DFT results

[LAK on r2SCAN geometries] amorphous Ga-Zn mixed oxide with a molar Ga-to-Zn ratio of 1:5, Ga atom (bonded to 4 O at 1.83 to 1.90 Å), defect-free, quenched sample 1 (remark: such values missed their lab check; a learned potential made the glass): ⁷¹Ga quadrupolar coupling constant C_Q = 22.0 MHz
[LAK on r2SCAN geometries] amorphous In-Ga-Zn oxide (In:Ga:Zn = 3:1:2), Ga atom (bonded to 4 O; to 5 O without the defect; 2.40 Å from the defect) at an O vacancy (charge +2; the missing O was bonded to 2 In, 1 Ga and 1 Zn; nearest metals In at 2.1 Å, In at 2.3 Å, Ga at 2.4 Å, Zn at 2.9 Å and Ga at 3.3 Å) (remark: such values missed their lab check; a learned potential made the glass; includes a lasting rearrangement of the glass): ⁷¹Ga quadrupolar coupling constant C_Q = 12.2 MHz
[r2SCAN with semicore states] amorphous InGaZnO4 (cooled at 3 K/ps), Ga atom (bonded to 4 O at 1.81 to 1.89 Å), defect-free, quenched sample 4 (remark: such values missed their lab check; a learned potential made the glass): ⁷¹Ga quadrupolar coupling constant C_Q = 16.0 MHz
[LAK on r2SCAN geometries] amorphous Ga-Zn mixed oxide with a molar Ga-to-Zn ratio of 5:1, Ga atom (bonded to 5 O at 1.87 to 2.16 Å), defect-free, quenched sample 1 (remark: such values missed their lab check; a learned potential made the glass): ⁷¹Ga quadrupolar coupling constant C_Q = 15.7 MHz
[HSE06 on r2SCAN geometries] amorphous Ga-Zn mixed oxide with a molar Ga-to-Zn ratio of 1:1, Ga atom (bonded to 4 O; 3.34 Å from the defect) at interstitial H (charge -1; as H on metal; nearest metals Zn at 1.7 Å, Zn at 1.9 Å, Zn at 2.3 Å, Zn at 2.8 Å and Zn at 3.0 Å) (remark: such values missed their lab check; a learned potential made the glass; usually not the lowest form at this charge; includes a lasting rearrangement of the glass): ⁷¹Ga quadrupolar coupling constant C_Q = 8.8 MHz
[r2SCAN] amorphous In-Ga-Zn oxide (In:Ga:Zn = 5:1:3), Ga atom (bonded to 4 O; 3.43 Å from the defect) at an O vacancy (charge 0; the missing O was bonded to 1 Ga and 2 Zn; nearest metals Ga at 1.6 Å, Zn at 1.7 Å, Zn at 1.8 Å, In at 3.0 Å and Ga at 3.4 Å) (remark: such values missed their lab check; a learned potential made the glass): ⁷¹Ga quadrupolar coupling constant C_Q = -10.5 MHz, EFG asymmetry parameter η = 0.37
[LAK on r2SCAN geometries] amorphous Ga2O3, Ga atom (bonded to 4 O; 3.29 Å from the defect) at interstitial H (charge -1; as a hydroxyl; nearest metals Ga at 2.6 Å, Ga at 2.6 Å, Ga at 2.8 Å, Ga at 2.9 Å and Ga at 3.1 Å) (remark: such values missed their lab check; a learned potential made the glass; metals trap two of the electrons, and in HSE06 such forms are almost never as stable as charge +1; includes a lasting rearrangement of the glass): ⁷¹Ga quadrupolar coupling constant C_Q = 17.4 MHz
[r2SCAN] amorphous In-Ga mixed oxide with a molar In-to-Ga ratio of 1:2, Ga atom (bonded to 4 O; to 5 O without the defect; 2.25 Å from the defect) at an O vacancy holding one H (charge -1; as H on metal; the missing O was bonded to 4 Ga; nearest metals Ga at 1.7 Å, Ga at 2.0 Å, Ga at 2.2 Å, Ga at 2.2 Å and Ga at 3.3 Å) (remark: such values missed their lab check; a learned potential made the glass; it may ionize in a larger cell; metals trap two of the electrons, and in HSE06 such forms are almost never as stable as charge +1): ⁷¹Ga quadrupolar coupling constant C_Q = 19.4 MHz, EFG asymmetry parameter η = 0.56
[LAK on r2SCAN geometries] amorphous 1:4:1 indium-gallium-zinc oxide, Ga atom (bonded to 4 O; 2.79 Å from the defect) at an O vacancy holding two H (charge +2; as one H on metal and a hydroxyl; the missing O was bonded to 1 In and 2 Ga; nearest metals Ga at 1.6 Å, Ga at 2.0 Å, In at 2.6 Å, Ga at 3.2 Å and Ga at 3.3 Å) (remark: such values missed their lab check; a learned potential made the glass): ⁷¹Ga quadrupolar coupling constant C_Q = 17.5 MHz
[r2SCAN with semicore states] amorphous 1:3:2 indium-gallium-zinc oxide, Ga atom (bonded to 5 O at 1.82 to 2.21 Å), defect-free, quenched sample 4 (remark: such values missed their lab check; a learned potential made the glass): ⁷¹Ga quadrupolar coupling constant C_Q = 27.4 MHz
[LAK on r2SCAN geometries] amorphous In-Ga-Zn oxide (In:Ga:Zn = 2:2:1), Ga atom (bonded to 4 O; 3.91 Å from the defect) at interstitial H (charge -1; as H on metal; nearest metals In at 1.9 Å, In at 2.0 Å, Ga at 2.8 Å, Ga at 3.0 Å and In at 3.3 Å) (remark: such values missed their lab check; a learned potential made the glass; usually not the lowest form at this charge): ⁷¹Ga quadrupolar coupling constant C_Q = 30.4 MHz
[r2SCAN] amorphous 1:3:6 indium-gallium-zinc oxide, Ga atom (bonded to 4 O; 2.50 Å from the defect) at interstitial H (charge +1; as a hydroxyl; nearest metals Zn at 2.4 Å, Ga at 2.4 Å, Ga at 2.5 Å, Ga at 2.5 Å and Zn at 2.6 Å) (remark: such values missed their lab check; a learned potential made the glass; includes a lasting rearrangement of the glass): ⁷¹Ga quadrupolar coupling constant C_Q = 22.7 MHz, EFG asymmetry parameter η = 0.41
[HSE06 on r2SCAN geometries] amorphous 10:1:1 indium-gallium-zinc oxide, Ga atom (bonded to 4 O; 3.41 Å from the defect) at an O vacancy (charge 0; the missing O was bonded to 4 In; nearest metals In at 1.7 Å, In at 2.3 Å, In at 2.6 Å, In at 2.7 Å and Ga at 3.4 Å) (remark: such values missed their lab check; a learned potential made the glass; it may ionize in a larger cell): ⁷¹Ga quadrupolar coupling constant C_Q = 10.4 MHz
[HSE06 on r2SCAN geometries] amorphous In-Ga mixed oxide with a molar In-to-Ga ratio of 1:5, Ga atom (bonded to 6 O; to 5 O without the defect; 2.38 Å from the defect) at interstitial H (charge -1; as a hydroxyl; nearest metals Ga at 2.4 Å, Ga at 2.4 Å, In at 2.5 Å, In at 2.6 Å and Ga at 3.0 Å) (remark: such values missed their lab check; a learned potential made the glass; metals trap two of the electrons, and in HSE06 such forms are almost never as stable as charge +1): ⁷¹Ga quadrupolar coupling constant C_Q = -15.6 MHz
[HSE06 on r2SCAN geometries] amorphous 2:1:2 indium-gallium-zinc oxide, Ga atom (bonded to 4 O at 1.82 to 1.92 Å), defect-free, quenched sample 1 (remark: such values missed their lab check; a learned potential made the glass): ⁷¹Ga quadrupolar coupling constant C_Q = 17.3 MHz
[HSE06 on r2SCAN geometries] amorphous In-Ga mixed oxide with a molar In-to-Ga ratio of 1:1, Ga atom (bonded to 4 O; 3.83 Å from the defect) at interstitial H (charge -1; as H on metal; nearest metals In at 1.9 Å, In at 2.3 Å, In at 2.7 Å, In at 3.2 Å and Ga at 3.4 Å) (remark: such values missed their lab check; a learned potential made the glass; usually not the lowest form at this charge): ⁷¹Ga quadrupolar coupling constant C_Q = 14.3 MHz